* SiO2 on the {0001} faces of 4H-SiC (structural model 4), model's 78 Si atoms bonded to four C in the 4H-SiC in a stack: PBEsol on HSE06 geometries (remark: atoms' shifts narrowly missed their lab check; one small model of the interface; the frozen core made Si's shifts 12% too large in test molecules) mean initial-state Si 2p binding-energy shift (relative to the mean line inside the 4H-SiC) 0.00 eV, lowest initial-state Si 2p binding-energy shift (relative to the mean line inside the 4H-SiC) -0.34 eV, highest initial-state Si 2p binding-energy shift (relative to the mean line inside the 4H-SiC) 0.35 eV